Calculated properties

## InGaZnO₄ in the amorphous state, In atom (bonded to 5 O; 2.77 Å from the defect) at interstitial H (charge +1; as a hydroxyl; nearest metals Ga at 2.4 Å, Ga at 2.6 Å, In at 2.7 Å, In at 2.8 Å and In at 2.8 Å)
r2SCAN results
remark: not checked against measurements; a learned potential made the glass; without the cell's charged background, about 0.2 eV higher per unit of positive charge; with the core hole its sign may differ
initial-state ΔBE(In 1s) vs. the In mean in the defect-free film: 0.81 eV
initial-state contribution to the In 1s binding energy shift, referenced to the same atom with no defect present: 0.38 eV